Relaxed structures from a DFT study of these cases:
- an O vacancy with added NH near the interface of SiO2 on the polar faces of 4H-SiC (model 3)
- an O vacancy near the interface of SiO2 on the polar faces of 4H-SiC (model 3)

They can include metastable forms and reference structures, such as a clean host or a free molecule. Learned potentials proposed many of the starting structures, and made any amorphous part.

A periodic cell (C91H9NO61Si119, charge -2), relaxed in r2SCAN:
281
Lattice="11.0972 0 0 -0.4268 11.089 0 -0.2774 0.1456 26.3739" pbc="T T T"
C 4.112 4.499 0.588
C 3.265 7.488 0.568
C 0.029 0.054 0.732
C 8.023 0.793 0.656
C 5.019 1.527 0.682
C 1.949 2.186 0.736
C 10.12 3.014 0.712
C 7.124 3.768 0.659
C 1.144 5.223 0.726
C 6.303 6.711 0.742
C 5.503 9.648 0.66
C 9.288 5.969 0.774
C 0.324 8.174 0.773
C 8.501 8.987 0.803
C 2.407 10.411 0.825
Si 3.706 2.754 1.223
Si 9.763 1.266 1.265
Si 6.727 2.03 1.298
Si 0.716 3.5 1.324
Si 8.838 4.244 1.309
Si 5.839 4.984 1.293
Si 2.856 5.742 1.252
Si 8.02 7.206 1.33
Si 5.004 7.943 1.288
Si 4.181 10.886 1.271
Si -0.115 6.457 1.354
Si 2.02 8.658 1.36
Si 10.22 9.447 1.395
Si 7.166 10.187 1.358
Si 1.617 0.545 1.607
C 3.712 2.76 3.147
C 9.719 1.274 3.182
C 6.716 2.021 3.182
C 0.736 3.497 3.211
C 8.842 4.236 3.197
C 5.848 4.979 3.177
C 2.875 5.729 3.16
C -0.108 6.458 3.233
C 8.005 7.216 3.211
C 4.999 7.94 3.181
C 2.03 8.663 3.242
C 7.155 10.162 3.225
C 4.16 10.886 3.182
C 10.166 9.423 3.265
C 1.604 0.541 3.392
Si 6.291 0.297 3.842
Si 8.428 2.508 3.829
Si 5.426 3.255 3.813
Si 2.449 3.999 3.819
Si 7.565 5.474 3.83
Si 4.573 6.213 3.825
Si 6.713 8.43 3.842
Si 3.334 1.046 3.877
Si 0.3 1.79 3.896
Si 10.552 4.735 3.851
Si 1.6 6.941 3.863
Si 9.714 7.693 3.871
Si 3.733 9.166 3.854
Si 0.757 9.882 3.934
Si 8.869 10.65 3.865
C 6.291 0.292 5.728
C 8.425 2.508 5.719
C 5.432 3.253 5.705
C 2.453 3.995 5.716
C 10.557 4.736 5.735
C 7.565 5.472 5.719
C 4.578 6.211 5.716
C 1.602 6.944 5.748
C 6.71 8.424 5.729
C 3.731 9.168 5.743
C 8.857 10.642 5.748
C 3.32 1.041 5.756
C 0.308 1.782 5.767
C 9.707 7.689 5.754
C 0.75 9.891 5.797
Si 1.599 0.543 6.395
Si 9.699 1.28 6.381
Si 6.713 2.021 6.353
Si 3.733 2.769 6.372
Si 0.744 3.511 6.375
Si 8.849 4.239 6.358
Si 5.856 4.978 6.355
Si 2.879 5.714 6.375
Si -0.107 6.459 6.386
Si 7.994 7.195 6.371
Si 5.005 7.929 6.375
Si 2.031 8.662 6.407
Si 10.131 9.408 6.408
Si 7.145 10.145 6.373
Si 4.162 10.89 6.384
C 9.698 1.273 8.245
C 6.709 2.018 8.224
C 3.723 2.765 8.244
C 0.745 3.511 8.243
C 8.854 4.243 8.23
C 5.854 4.976 8.232
C 7.998 7.195 8.246
C 7.144 10.136 8.249
C 1.59 0.538 8.268
C 2.877 5.715 8.255
C -0.1 6.468 8.264
C 5.001 7.922 8.255
C 2.027 8.666 8.284
C 10.13 9.409 8.285
C 4.154 10.886 8.255
Si 10.972 0.048 8.924
Si 7.986 0.78 8.879
Si 5 1.53 8.888
Si 2.013 2.269 8.896
Si 10.133 2.997 8.871
Si 7.141 3.745 8.863
Si 4.149 4.483 8.906
Si 1.173 5.23 8.91
Si 9.288 5.973 8.884
Si 6.296 6.696 8.893
Si 3.296 7.429 8.93
Si 0.32 8.191 8.944
Si 8.429 8.909 8.927
Si 5.434 9.648 8.892
Si 2.447 10.395 8.915
C 7.968 0.772 10.738
C 10.132 2.985 10.73
C 7.156 3.748 10.724
C 4.99 1.528 10.761
C 2 2.267 10.758
C 4.144 4.479 10.789
C 1.17 5.232 10.794
C 9.311 5.982 10.755
C 6.303 6.689 10.765
C 3.289 7.423 10.83
C 8.438 8.897 10.829
C 5.43 9.637 10.764
C 2.443 10.398 10.796
C 10.531 11.14 10.812
C 0.329 8.209 10.85
Si 8.883 4.242 11.32
Si 1.576 0.551 11.427
Si 9.642 1.285 11.419
Si 6.699 2.039 11.384
Si 3.705 2.753 11.435
Si 0.725 3.497 11.402
Si 5.873 4.946 11.406
Si 5.016 7.906 11.404
Si 7.138 10.139 11.399
Si 4.161 10.886 11.398
Si 2.868 5.685 11.487
Si -0.088 6.475 11.454
Si 8.011 7.146 11.45
Si 2.043 8.693 11.5
Si 10.135 9.434 11.514
C 8.94 4.262 13.125
C 6.684 2.05 13.208
C 5.869 4.925 13.234
C 1.561 0.558 13.285
C 9.578 1.292 13.294
C 3.64 2.726 13.279
C 0.694 3.51 13.255
C 5.025 7.874 13.269
C 7.123 10.111 13.264
C 4.178 10.88 13.271
C 2.871 5.659 13.436
C -0.052 6.499 13.352
C 8.025 7.097 13.366
C 2.078 8.715 13.436
C 10.14 9.456 13.466
Si 6.306 0.353 13.8
Si 6.739 8.349 13.846
Si 3.293 1.015 13.859
Si 0.186 1.788 13.902
Si 8.319 2.669 13.895
Si 10.562 4.761 13.879
Si 7.575 5.227 13.932
Si 4.644 6.121 13.886
Si 2.355 3.872 14.024
Si 1.659 6.982 14.033
Si 9.715 7.68 13.999
Si 3.856 9.162 13.973
Si 8.771 10.678 13.985
Si 5.336 3.216 14.072
Si 0.789 9.997 14.069
O 6.405 0.464 15.427
C 7.779 3.867 15.368
O 3.387 0.852 15.483
N -0.062 1.824 15.508
O 10.47 4.986 15.525
O 4.833 6.08 15.506
H 9.714 7.651 15.482
O 6.713 8.261 15.477
O 4.234 9.135 15.613
O 8.448 10.649 15.622
O 2.058 3.64 15.656
O 1.775 7.161 15.684
O 1.028 10.22 15.718
H 6.946 3.613 16.014
H 8.645 4.068 15.978
Si 0.963 2.618 16.484
Si 5.564 8.75 16.507
Si 7.117 11.074 16.451
Si 2.374 0.217 16.566
Si 10.64 4.934 17.126
Si 4.737 6.082 17.091
Si 1.913 6.794 17.25
O 6.337 9.928 17.323
O 7.909 1.196 17.446
O 1.759 1.491 17.37
O 0.101 3.502 17.58
O 3.216 5.909 17.559
O 5.246 7.559 17.561
O 0.646 5.953 17.662
O 5.567 4.895 17.788
O 2.748 10.568 17.775
O 9.385 5.545 17.998
O 1.891 7.944 18.403
Si 7.626 1.675 18.928
O 7.089 3.196 19.023
Si 5.781 4.13 19.181
Si 9.674 6.332 19.402
O 10.542 7.724 19.424
Si 2.618 10.578 19.376
O 4.52 3.215 19.63
O 6.545 0.708 19.683
Si 0.954 8.282 19.688
O 9.02 1.585 19.759
O 1.198 9.889 19.84
O 3.865 9.656 19.9
O 8.219 6.74 19.977
O 3.12 0.971 20.052
O 6.039 5.247 20.328
O 10.437 5.25 20.366
O 5.916 7.91 20.503
Si 3.891 2.215 20.741
Si 6.819 6.595 20.75
Si 4.803 8.97 21.015
O 1.394 7.663 21.143
Si 6.302 0.632 21.289
Si 9.077 1.701 21.357
O 5.062 1.585 21.679
O 2.957 3.076 21.741
O 9.446 3.203 21.78
Si 10.375 4.519 21.794
O 5.601 10.191 21.751
O 10.147 0.676 21.999
O 7.635 1.253 21.977
O 3.848 8.156 22.031
O 2.821 5.725 22.075
O 7.154 6.427 22.338
Si 2.497 7.305 22.266
O 0.717 4.16 22.41
Si 2.316 4.278 22.595
O 9.664 5.538 22.813
O 8.734 9.65 23.241
Si 8.268 6.011 23.417
Si 9.5 11.069 23.43
O 2.033 7.611 23.833
O -0.13 11.014 24.106
O 2.7 4.211 24.188
O 8.682 7.292 24.298
Si 8.06 8.749 24.407
O 9.034 0.839 24.459
O 7.733 4.943 24.481
O 6.453 8.624 24.508
O 7.156 2.444 24.649
O 5.265 4.118 24.597
O 4.088 6.412 24.747
O 3.964 9.12 24.673
O 5.962 11.112 24.654
Si 3.172 7.737 25.033
Si 3.911 4.828 25.096
Si 7.595 1.002 25.18
Si 6.749 3.886 25.183
Si 5.388 9.682 25.181
Si 0.815 0.391 25.554
O 1.355 1.967 25.687
O 8.536 9.448 25.777
O 1.741 10.549 25.772
H 4.749 1.655 25.957
H 9.876 3.182 25.987
H 0.814 5.361 26.001
H 6.045 6.855 26.021
H 0.045 8.332 26.049
H 9.045 6.129 26.06

A periodic cell (C91H9NO61Si119, charge +2), relaxed in HSE06:
281
Lattice="11.0972 0 0 -0.4268 11.089 0 -0.2774 0.1456 26.3739" pbc="T T T"
C 4.112 4.487 0.649
C 3.295 7.467 0.599
C 8.045 0.785 0.673
C 5.035 1.508 0.732
C 10.141 2.998 0.745
C 7.114 3.739 0.713
C 5.521 9.638 0.687
C 0.052 0.039 0.757
C 1.97 2.168 0.774
C 1.165 5.204 0.771
C 9.304 5.947 0.791
C 6.322 6.694 0.788
C 0.35 8.149 0.81
C 8.535 8.952 0.82
C 2.421 10.393 0.842
Si 9.787 1.249 1.281
Si 6.742 2.004 1.336
Si 3.724 2.736 1.266
Si 8.848 4.221 1.321
Si 5.845 4.97 1.334
Si 2.872 5.73 1.294
Si 5.028 7.928 1.309
Si 4.197 10.866 1.295
Si 0.739 3.481 1.357
Si -0.096 6.434 1.378
Si 8.042 7.182 1.36
Si 2.047 8.638 1.379
Si 10.248 9.427 1.414
Si 7.198 10.168 1.354
Si 1.638 0.525 1.633
C 9.752 1.252 3.212
C 6.748 1.993 3.223
C 3.743 2.737 3.194
C 8.872 4.211 3.226
C 5.875 4.955 3.225
C 2.902 5.708 3.206
C 8.04 7.186 3.249
C 5.032 7.917 3.213
C 7.194 10.135 3.239
C 4.189 10.86 3.214
C 0.767 3.473 3.252
C -0.08 6.431 3.268
C 2.063 8.639 3.272
C 10.202 9.4 3.298
C 1.637 0.517 3.427
Si 6.326 0.266 3.847
Si 8.463 2.482 3.842
Si 5.458 3.227 3.834
Si 2.479 3.975 3.844
Si 7.598 5.446 3.846
Si 4.603 6.192 3.845
Si 6.748 8.405 3.847
Si 3.368 1.02 3.894
Si 0.335 1.766 3.914
Si 10.584 4.707 3.868
Si 1.63 6.917 3.879
Si 9.749 7.669 3.884
Si 3.766 9.14 3.865
Si 0.794 9.858 3.947
Si 8.906 10.627 3.873
C 6.335 0.259 5.747
C 8.47 2.478 5.75
C 5.475 3.219 5.74
C 4.616 6.18 5.749
C 6.756 8.394 5.75
C 3.363 1.01 5.785
C 0.355 1.754 5.802
C 2.491 3.964 5.756
C 10.602 4.702 5.774
C 7.61 5.437 5.752
C 1.641 6.914 5.779
C 9.753 7.66 5.783
C 3.772 9.136 5.765
C 0.798 9.868 5.825
C 8.904 10.617 5.775
Si 1.648 0.518 6.402
Si 9.75 1.254 6.386
Si 6.76 1.985 6.351
Si 3.774 2.736 6.375
Si 0.788 3.477 6.397
Si 8.897 4.204 6.365
Si 5.898 4.945 6.351
Si 2.917 5.682 6.382
Si -0.063 6.426 6.391
Si 8.042 7.163 6.363
Si 5.049 7.901 6.365
Si 2.074 8.631 6.404
Si 10.183 9.382 6.403
Si 7.191 10.117 6.36
Si 4.208 10.856 6.376
C 1.654 0.513 8.309
C 9.766 1.249 8.277
C 6.769 1.975 8.25
C 3.777 2.727 8.271
C 0.799 3.468 8.309
C 8.913 4.201 8.266
C 5.904 4.938 8.251
C 2.919 5.673 8.289
C -0.05 6.426 8.296
C 8.055 7.158 8.262
C 5.053 7.89 8.263
C 2.075 8.626 8.3
C 10.195 9.382 8.302
C 7.199 10.107 8.255
C 4.208 10.845 8.264
Si 7.198 3.708 8.841
Si 8.066 0.74 8.861
Si 5.052 1.484 8.863
Si 2.086 2.239 8.929
Si 10.189 2.965 8.905
Si 4.198 4.443 8.889
Si 1.216 5.189 8.934
Si 9.343 5.929 8.879
Si 6.344 6.665 8.853
Si 3.349 7.391 8.907
Si 0.372 8.146 8.937
Si 8.488 8.885 8.878
Si 5.491 9.613 8.869
Si 2.507 10.349 8.898
Si -0.487 11.11 8.918
C 8.085 0.725 10.747
C 7.205 3.703 10.726
C 6.358 6.66 10.749
C 5.058 1.468 10.752
C 10.194 2.96 10.836
C 4.194 4.435 10.807
C 9.354 5.93 10.786
C 3.348 7.374 10.816
C 8.509 8.887 10.781
C 5.501 9.597 10.763
C 2.516 10.333 10.794
C -0.48 11.118 10.838
C 2.104 2.234 10.861
C 1.209 5.182 10.863
C 0.377 8.146 10.87
Si 6.786 1.951 11.267
Si 8.909 4.206 11.344
Si 5.913 4.928 11.304
Si 8.073 7.169 11.323
Si 1.68 0.482 11.399
Si 5.062 7.872 11.369
Si 7.212 10.098 11.358
Si 4.224 10.825 11.372
Si 9.746 1.245 11.463
Si 3.839 2.707 11.456
Si 0.8 3.453 11.477
Si 2.915 5.659 11.466
Si -0.058 6.42 11.491
Si 2.102 8.622 11.463
Si 10.197 9.399 11.461
C 6.815 1.903 13.069
C 8.821 4.256 13.239
C 5.893 4.934 13.208
C 5.07 7.833 13.247
C 7.213 10.073 13.236
C 1.737 0.403 13.278
C 8.079 7.19 13.256
C 4.255 10.799 13.265
C 3.959 2.686 13.436
C 0.997 3.241 13.379
C 2.91 5.63 13.407
C -0.076 6.46 13.438
C 2.138 8.603 13.398
C 10.194 9.448 13.396
C 9.737 1.277 13.481
Si 7.556 5.492 13.493
Si 6.383 0.248 13.749
Si 6.756 8.356 13.81
Si 3.455 0.934 13.896
Si 0.456 1.561 13.85
Si 8.312 2.569 13.934
Si 5.76 3.172 13.895
Si 4.639 6.125 13.886
Si 2.657 3.863 14.009
Si 9.748 7.744 13.977
Si 3.893 9.09 13.963
Si 0.858 9.836 13.96
Si 8.83 10.615 14.011
Si 1.675 6.916 14.06
Si 10.201 4.986 14.215
N 0.13 3.692 14.519
C 7.07 3.181 15.321
O 6.461 0.365 15.369
H 9.631 7.806 15.445
O 6.738 8.17 15.425
O 3.361 0.788 15.535
O 4.756 5.905 15.489
O 4.262 9.064 15.593
O 0.93 10.082 15.611
O 8.507 10.609 15.643
O 2.385 3.733 15.684
O 9.618 5.316 15.724
O 1.775 7.181 15.681
O 0.891 1.536 15.771
H 7.297 4.136 15.804
Si 0.87 3.219 15.984
H 6.833 2.482 16.108
Si 2.048 0.276 16.305
Si 5.592 8.647 16.477
Si 7.135 10.987 16.459
Si 4.616 6.008 17.093
O -0.114 3.599 17.191
Si 10.282 5.106 17.196
Si 1.782 6.849 17.275
O 6.361 9.822 17.283
O 7.839 1.134 17.429
O 0.462 5.993 17.474
O 5.236 7.454 17.491
O 3.088 5.965 17.576
O 5.391 4.772 17.736
O 2.391 0.115 17.843
O 9.22 5.539 18.3
O 1.702 7.986 18.421
Si 7.524 1.644 18.918
O 7.007 3.178 18.954
Si 5.699 4.114 19.182
O 10.392 7.804 19.413
Si 2.306 10.79 19.418
O 6.379 0.755 19.634
Si 9.485 6.475 19.631
O 8.928 1.45 19.687
O 4.426 3.25 19.677
O 3.631 9.848 19.699
Si 0.788 8.342 19.751
O 0.992 9.952 19.88
O 8.035 6.986 20.069
O 2.891 1.124 20.161
O 5.992 5.311 20.214
O 5.611 7.946 20.408
O 10.269 5.49 20.636
Si 3.763 2.322 20.839
Si 6.599 6.708 20.754
Si 4.551 9.097 20.864
O 1.186 7.712 21.193
Si 6.182 0.694 21.256
Si 9.043 1.609 21.289
O 9.565 3.091 21.524
O 5.404 10.253 21.621
O 4.963 1.656 21.694
O 2.835 3.206 21.802
O 7.559 1.268 21.892
Si 10.217 4.496 21.906
O 3.574 8.355 21.896
O 10.082 0.593 21.969
O 2.695 5.821 22.093
O 6.902 6.487 22.331
Si 2.347 7.393 22.291
O 0.576 4.306 22.547
Si 2.184 4.396 22.677
O 9.2 5.127 22.953
O 8.831 9.607 23.275
Si 7.963 5.994 23.446
Si 9.521 11.054 23.443
O 2.031 7.643 23.89
O -0.106 11.098 24.108
O 8.656 7.245 24.17
O 2.582 4.298 24.252
O 9.008 0.793 24.448
Si 8.124 8.721 24.422
O 6.519 8.692 24.544
O 7.257 5.178 24.614
O 7.273 2.523 24.668
O 5.093 3.857 24.706
O 4.021 9.071 24.685
O 5.929 11.169 24.695
O 4.102 6.357 24.774
Si 3.212 7.706 25.059
Si 7.596 1.035 25.188
Si 6.619 3.857 25.248
Si 3.854 4.785 25.151
Si 5.412 9.702 25.203
Si 0.845 0.398 25.575
O 1.394 1.962 25.747
O 8.651 9.319 25.817
O 1.757 10.542 25.807
H 4.758 1.642 26.008
H 9.906 3.166 26.022
H 0.843 5.338 26.047
H 9.06 6.118 26.073
H 6.069 6.824 26.069
H 0.073 8.306 26.088

A periodic cell (C91H9NO61Si119, charge +2), relaxed in HSE06:
281
Lattice="11.0972 0 0 -0.4268 11.089 0 -0.2774 0.1456 26.3739" pbc="T T T"
C 4.113 4.486 0.624
C 3.272 7.472 0.606
C 8.029 0.778 0.685
C 5.024 1.513 0.718
C 10.126 2.999 0.747
C 7.125 3.752 0.693
C 5.504 9.634 0.696
C 0.035 0.042 0.761
C 1.954 2.17 0.764
C 1.151 5.206 0.764
C 9.293 5.953 0.806
C 6.308 6.697 0.777
C 0.331 8.157 0.808
C 8.509 8.97 0.828
C 2.406 10.399 0.843
Si 3.71 2.74 1.246
Si 9.769 1.25 1.282
Si 6.734 2.014 1.318
Si 0.724 3.483 1.35
Si 8.842 4.228 1.327
Si 5.841 4.969 1.314
Si 2.862 5.728 1.279
Si 5.008 7.928 1.31
Si 4.183 10.871 1.289
Si -0.108 6.44 1.377
Si 8.027 7.191 1.353
Si 2.026 8.645 1.382
Si 10.227 9.433 1.413
Si 7.172 10.171 1.375
Si 1.622 0.53 1.63
C 9.73 1.258 3.214
C 6.728 2.004 3.213
C 3.723 2.744 3.18
C 0.748 3.48 3.248
C 8.854 4.218 3.23
C 5.858 4.963 3.211
C 2.885 5.712 3.196
C 8.018 7.197 3.244
C 5.01 7.922 3.213
C 4.169 10.87 3.21
C -0.097 6.439 3.266
C 2.041 8.647 3.274
C 10.179 9.406 3.297
C 7.167 10.144 3.253
C 1.616 0.525 3.425
Si 6.303 0.279 3.846
Si 8.441 2.49 3.838
Si 5.437 3.237 3.822
Si 2.46 3.982 3.834
Si 7.577 5.455 3.839
Si 4.583 6.196 3.837
Si 6.725 8.412 3.849
Si 3.348 1.03 3.885
Si 0.312 1.774 3.909
Si 10.565 4.716 3.864
Si 1.611 6.924 3.875
Si 9.728 7.674 3.88
Si 3.745 9.151 3.862
Si 0.771 9.866 3.944
Si 8.881 10.633 3.872
C 6.309 0.272 5.748
C 8.442 2.489 5.748
C 5.447 3.234 5.732
C 2.467 3.975 5.749
C 7.583 5.45 5.746
C 4.589 6.192 5.745
C 3.339 1.024 5.779
C 0.327 1.764 5.798
C 10.577 4.713 5.77
C 1.616 6.925 5.777
C 9.728 7.665 5.779
C 6.729 8.401 5.75
C 3.748 9.152 5.765
C 0.769 9.877 5.825
C 8.876 10.623 5.773
Si 6.728 2 6.343
Si 5.871 4.96 6.348
Si 1.624 0.53 6.39
Si 9.719 1.26 6.377
Si 3.748 2.749 6.369
Si 0.764 3.489 6.383
Si 8.869 4.218 6.356
Si 2.889 5.695 6.379
Si -0.087 6.436 6.391
Si 8.016 7.173 6.363
Si 5.021 7.912 6.365
Si 2.05 8.644 6.401
Si 10.152 9.385 6.397
Si 7.163 10.122 6.359
Si 4.182 10.872 6.375
C 6.729 1.997 8.24
C 5.871 4.959 8.249
C 1.627 0.527 8.297
C 9.726 1.25 8.272
C 3.744 2.744 8.268
C 0.771 3.481 8.293
C 8.881 4.219 8.257
C 2.884 5.692 8.288
C -0.077 6.436 8.304
C 8.027 7.17 8.26
C 5.019 7.906 8.262
C 2.049 8.644 8.297
C 10.157 9.38 8.294
C 7.167 10.108 8.256
C 4.181 10.87 8.269
Si 8.005 0.749 8.837
Si 7.164 3.729 8.834
Si 5.019 1.512 8.871
Si 2.053 2.255 8.914
Si 10.158 2.978 8.867
Si 4.162 4.463 8.888
Si 1.188 5.196 8.933
Si 9.308 5.949 8.885
Si 6.318 6.689 8.86
Si 3.319 7.409 8.913
Si 0.346 8.163 8.932
Si 8.454 8.884 8.904
Si 5.456 9.628 8.872
Si 2.481 10.368 8.893
Si -0.51 11.102 8.882
C 7.997 0.735 10.722
C 7.17 3.737 10.717
C 6.329 6.698 10.743
C 5.017 1.517 10.782
C 10.151 2.953 10.784
C 4.152 4.466 10.787
C 9.33 5.95 10.796
C 3.311 7.401 10.827
C 8.468 8.873 10.827
C 5.455 9.624 10.764
C 2.493 10.366 10.792
C -0.498 11.094 10.791
C 2.061 2.253 10.857
C 1.177 5.178 10.888
C 0.359 8.171 10.858
Si 9.698 1.199 11.28
Si 6.74 2.008 11.28
Si 8.879 4.228 11.314
Si 5.873 4.982 11.296
Si 1.65 0.499 11.371
Si 0.739 3.439 11.438
Si 8.026 7.134 11.436
Si 5.033 7.898 11.381
Si 7.16 10.097 11.368
Si 4.197 10.865 11.385
Si 3.785 2.767 11.477
Si 2.892 5.684 11.482
Si -0.075 6.457 11.477
Si 2.074 8.663 11.473
Si 10.165 9.389 11.479
C 5.848 5.01 13.108
C 9.67 1.155 13.203
C 6.784 2.014 13.162
C 8.903 4.212 13.212
C 1.678 0.518 13.264
C 5.043 7.891 13.257
C 7.145 10.082 13.25
C 4.221 10.887 13.271
C 2.895 5.71 13.425
C -0.053 6.515 13.384
C 8.039 7.081 13.368
C 2.115 8.709 13.409
C 10.169 9.434 13.436
Si 8.485 2.489 13.501
C 3.844 2.781 13.464
C 0.746 3.586 13.565
Si 0.269 1.555 13.657
Si 6.349 0.306 13.792
Si 6.747 8.329 13.843
Si 3.407 1.02 13.924
Si 5.674 3.354 13.912
Si 7.496 5.277 13.909
Si 4.64 6.179 13.878
Si 10.488 4.854 13.964
Si 1.665 7.008 14.049
Si 9.72 7.684 14.017
Si 3.884 9.167 13.968
Si 0.823 9.923 14.024
Si 8.777 10.571 13.964
Si 2.537 3.999 14.095
N 0.219 2.728 14.801
C 6.879 4.04 15.29
O 6.466 0.558 15.393
O 3.386 0.821 15.535
O 10.073 5.078 15.536
O 4.775 6.014 15.499
H 9.701 7.725 15.494
O 6.731 8.251 15.463
O 4.27 9.177 15.589
O 0.951 10.219 15.648
O 8.498 10.755 15.586
H 7.636 3.325 15.659
O 2.291 3.823 15.745
O 1.748 7.245 15.674
H 6.432 4.441 16.19
Si 1.035 2.913 16.318
Si 2.264 0.202 16.527
Si 5.59 8.771 16.494
Si 7.15 11.136 16.457
O 1.343 1.473 16.934
Si 10.437 5.03 17.119
Si 4.646 6.13 17.11
O -0.026 3.553 17.347
Si 1.805 6.878 17.261
O 6.374 9.962 17.263
O 7.935 1.253 17.438
O 0.537 5.979 17.511
O 5.221 7.591 17.516
O 3.121 6.018 17.55
O 5.418 4.929 17.828
O 2.504 10.703 17.839
O 9.262 5.578 18.067
O 1.729 7.991 18.418
Si 7.591 1.722 18.943
O 6.996 3.222 18.939
Si 5.69 4.138 19.218
Si 9.562 6.343 19.505
O 10.448 7.714 19.465
Si 2.483 10.616 19.464
O 6.513 0.734 19.643
O 4.434 3.211 19.625
O 8.98 1.654 19.764
Si 0.841 8.292 19.768
O 3.765 9.699 19.872
O 1.085 9.899 19.912
O 8.112 6.763 20.041
O 2.984 1.024 20.078
O 5.978 5.234 20.356
O 10.355 5.224 20.373
O 5.773 7.881 20.495
Si 3.811 2.239 20.776
Si 6.708 6.603 20.815
Si 4.705 8.993 21.002
O 1.309 7.652 21.185
Si 6.257 0.641 21.259
Si 9.045 1.694 21.378
O 5.003 1.575 21.641
O 5.552 10.199 21.685
O 2.91 3.116 21.771
O 9.445 3.175 21.819
Si 10.325 4.518 21.831
O 7.579 1.267 21.944
O 10.089 0.636 21.993
O 3.731 8.234 22.027
O 2.786 5.758 22.103
Si 2.432 7.326 22.312
O 0.677 4.22 22.439
O 7.048 6.442 22.389
Si 2.275 4.318 22.637
O 9.561 5.545 22.784
O 8.769 9.619 23.282
Si 8.19 6.012 23.443
Si 9.498 11.055 23.448
O 2.013 7.612 23.885
O -0.13 11.058 24.119
O 2.671 4.23 24.219
O 8.647 7.269 24.328
Si 8.068 8.741 24.444
O 9.008 0.81 24.466
O 7.682 4.94 24.506
O 6.463 8.641 24.543
O 5.234 4.076 24.64
O 7.158 2.434 24.682
O 3.966 9.101 24.711
O 5.935 11.115 24.696
O 4.08 6.398 24.781
Si 3.896 4.817 25.125
Si 3.172 7.724 25.067
Si 7.583 0.988 25.202
Si 6.726 3.866 25.21
Si 5.384 9.676 25.211
Si 0.821 0.393 25.574
O 1.367 1.96 25.739
O 8.554 9.414 25.823
O 1.736 10.544 25.812
H 4.754 1.643 25.993
H 9.886 3.168 26.023
H 0.823 5.342 26.04
H 9.048 6.117 26.09
H 6.048 6.844 26.056
H 0.053 8.312 26.084
